## atomic N adsorbed on Mo(110) precovered with 1.1 PhMe per nm², 1.75 nm² cell
RPBE//rev-vdW-DF2 results
remark: the same calculation in rev-vdW-DF2 missed its lab check on clean surfaces; the clean surface's cell may differ in width
ΔE$_{ads}$ relative to the clean surface (positive = weaker adsorption): 0.01 eV

## Ir in place of one Pd atom 2.3 Å below the Pd(111) surface
RPBE on rescaled rev-vdW-DF2 geometries results
remark: the same calculation in rev-vdW-DF2 missed its lab check on pure metals
reaction energy ΔE for host + Ir(s) → Ir-substituted host + Pd(s): 0.47 eV
segregation energy ΔE$_{seg}$ referenced to a like site 4.5 Å beneath the surface (negative values favour this site): 0.03 eV

## R-type (parallel) bilayer GaSe with the stacking sequence AbbA BccB, compressed along the stacking direction at 8 GPa, stacking written bottom first, anions in caps
rev-vdW-DF2 with spin-orbit coupling results
remark: not checked against measurements
E$_{VBM}$ − E$_{vac}$ (top-side vacuum, k at 0.18 of Γ→K): -5.294 eV
layer-projected weight of the valence band maximum (VBM) on layer 1 from the bottom: 49 %
layer-projected weight of the valence band maximum (VBM) on layer 2 from the bottom: 51 %
E$_{CBM}$(Γ) − E$_{vac}$ (top side): -4.331 eV
fraction of the CBM probability density in layer 1 from the bottom: 46 %
fraction of the CBM probability density in layer 2 from the bottom: 54 %

## monoclinic Ga$_{2}$O$_{3}$, calcium-vacancy pair (Ca$_{Ga}$–V$_{O}$), charge +2, spin 1/2, on the Ga site with 4 O at a mean 1.84 Å and the O site with 3 Ga at a mean 1.91 Å, about C1 symmetry, nucleus: O with 3 Ga at 1.86 to 1.90 Å, 2.89 Å from the atom with the most spin
DD-PBE0 on HSE06 geometries results
isotropic hyperfine parameter a for ¹⁷O: -3.67 MHz
A$_{dip}$(¹⁷O) (A∥ = A$_{iso}$ + 2A_dip): -4.98 MHz
eQV_zz/h at the ¹⁷O nucleus: 5.88 MHz
spin-up minus spin-down electron count in the atom's Voronoi cell: 0.025 electrons

## P diffusion along the coincidence interface of Ru(0001) with Si-terminated 3C-SiC(111), 4:3 coincidence cell, rotation angle 30°, SiC strained by 1.4% and 1.4%
PBEsol results
remark: the same calculation in r2SCAN missed its lab check; an idealized interface
E$_{a}$ along [2$\bar{1}$$\bar{1}$0], with any defect formation energy included: 2.58 eV
E$_{a}$ along [01$\bar{1}$0], with any defect formation energy included: 2.58 eV
activation energy in the easiest direction minus the bulk value: -1.38 eV
activation energy in the easiest direction minus the bulk value, plus the segregation energy: -2.13 eV

## second intermediate in the aqueous oxidation of the Ge-Ge bond of GeH(GeH3)(OH)-GeH3 (a cluster model of germanium) by H2O2 with HCl, 3 further explicit waters, etchant at 1 mol/L, its parts already together, multistep oxidation; at this point: adduct
ωB97M-V/SMD//B3LYP-D4 results
Ge–Ge(leaving group) Wiberg bond index: 0.96
central Ge atomic charge (IAO): 0.51 e
IAO partial charge of the leaving germanium atom: 0.29 e

## h-BN in P63/mmc, Be on B's site next to a vacancy of N, at the measured lattice, charge -1, spin 1/2, about C2v symmetry
r2SCAN on HSE06 geometries results
N↑ − N↓ summed over all B atoms: 0.81 electrons
N↑ − N↓ summed over all Be atoms: 0.08 electrons
N↑ − N↓ summed over all N atoms: 0.11 electrons

## MgO in Fm-3m, Sc on Mg's site next to a vacancy of Mg, charge 0, spin 1/2, about Cs symmetry, nucleus: O with 5 Mg at 2.00 to 2.06 Å, 3.06 Å from the atom with the most spin
HSE06 results
remark: HSE06, which gave the structure, may spread the hole too far
¹⁷O A-tensor eigenvalue of smallest magnitude: 2.55 MHz
¹⁷O principal hyperfine coupling constant (middle by magnitude): 2.55 MHz
largest-magnitude principal value of the ¹⁷O hyperfine tensor: -15.5 MHz
core contribution to the ¹⁷O Fermi contact term: 4.89 MHz

## orthorhombic HfO$_{2}$ in Pca2$_{1}$, carbon-zirconium pair (C$_{O}$–Zr$_{Hf}$), charge +1, spin 1/2, on the O site with 4 Hf at a mean 2.18 Å, about C1 symmetry, nucleus: Hf with 6 O at 2.05 to 2.24 Å and 1 C at 2.36 Å, 2.36 Å from the atom with the most spin
DD-PBE0 on HSE06 geometries results
remark: the electron may be partly the host's own; the isotropic part lacks core polarization
¹⁷⁷Hf Fermi contact hyperfine interaction: 78.6 MHz
axial part (A∥ − A$_{iso}$)/2 of the ¹⁷⁷Hf hyperfine tensor: 8.02 MHz

## unsupported (0001) nanosheet of 7 cation layers taken from the wurtzite polymorph of GaN (P6_3mc), 2×2 lateral cell, 3 adsorbed OH⁻ on the positive polar face and 3 H⁺ on the negative one, 1 Y on Ga sites per 35 Å² in the central layers of the film
r2SCAN on r2SCAN+rVV10 geometries results
remark: not checked against measurements
solution energy (taking up rock-salt YN and giving off wurtzite GaN): 2.044 eV per Y

## amorphous In-Ga-Zn oxide (In:Ga:Zn = 1:1:4), O atom (bonded to 1 In, 1 Ga and 1 Zn; 1.70 Å from the defect) at interstitial H (charge -1; as a hydroxyl; nearest metals Zn at 2.4 Å, Ga at 2.6 Å, Zn at 2.6 Å, Ga at 2.7 Å and Zn at 2.8 Å)
HSE06 on r2SCAN geometries results
remark: such values missed their lab check; a learned potential made the glass; the structure isn't a minimum in HSE06; it may ionize in a larger cell; metals trap two of the electrons, and in HSE06 such forms are almost never as stable as charge +1; includes a lasting rearrangement of the glass
C_Q (e²qQ/h) of ¹⁷O: 3.52 MHz

## a-SiO$_{2}$ (4.1 OH/nm²), C atom (in a molecule with no bond to the surface; bonded to 3 H and Si; one of 3 alike) of intact adsorbed SiMe3(OH), adsorption density 0.69 nm⁻²
r2SCAN on r2SCAN+rVV10 geometries results
remark: one small patch, and a learned potential made the glass; the surface is metastable, as it has a lower form
Bader effective charge of carbon in the ground state: -0.76 e
C Bader charge (core-hole state, incl. hole charge): -1.39 e
extra electrons in the adsorbate's Bader volumes with the core hole relative to the ground state (overestimate of charge transfer): 0.05
max–min spread in initial-state C 1s chemical shifts among like atoms: 0.28 eV

## fcc-Rh(111)/bcc-Nb(110) (4 ML)/fcc-Rh(111) junction, layers named in order from the bottom, domain matching 11:9:11 in surface cells, strain within 0.4%, close-packed rows offset in azimuth by 5° then 5° relative to the preceding layer, two leads crystallographically aligned
PBEsol + Landauer transport results
remark: the same calculation in r2SCAN missed its lab check on sharp joins of pure metals; an idealized interface
resistance–area product (RA): 1.36 fΩ m²
mean electron reflection probability: 75.0 %
areal Landauer conductance: 0.5498 ×10¹⁵ S/m²

## Ga vacancy point defect near the junction of GaN(0001) and Al$_{0.5}$Ga$_{0.5}$N lattice-coherent with it in the plane, 1.6 Å into the Al0.5Ga0.5N from interface 1, the Ga face, (0001), of GaN against Al0.5Ga0.5N, at a site bonded to 4 N, Fermi level at the VBM of GaN, against α-Ga
r2SCAN results
remark: one site in one model; the defect moves or rebonds away from this site; not checked against measurements
E$_{form}$(q = +3): 7.47 eV
E$_{form}$(q = +2): 7.78 eV

## the reaction SiBr2N(CH3)2* → N(CH3)2* + SiBr2* on Si/Ti-terminated C54-TiSi2(131) (axes a < b < c)
harmonic transition-state theory on optB88-vdW//rev-vdW-DF2 results
remark: the same calculation in rev-vdW-DF2 missed its lab check on barriers; a bond is so stretched that an adsorbate may be little more than its pieces; only an estimate, as no saddle converged; a reactant or product has no intact minimum; further bonds break past the saddle
log10 k$_{f}$(200 °C) in s⁻¹: 5.3
log10 k$_{f}$(300 °C) in s⁻¹: 6.6
log10 k$_{f}$(400 °C) in s⁻¹: 7.5

## neutral In–P bond hydrolysis in In(OH)$_{2}$(H$_{2}$O)–PH$_{2}$ (InP cluster model) in water, microsolvated by 3 additional waters, hydrolysis in pure water
ωB97M-V/SMD//B3LYP-D4 results
remark: this method missed its lab check; the change with temperature is unreliable; the metal has fewer neighbors than in many solids, so may react far more easily than its film; the metal may hold too few waters; ωB97M-V's barriers on metals are below measured ones
log10 of the per-bond transition state theory rate in s⁻¹ at 80 °C in pure H2O: -1.7
log10 of the per-bond transition state theory rate in s⁻¹ at 160 °C in pure H2O: -0.8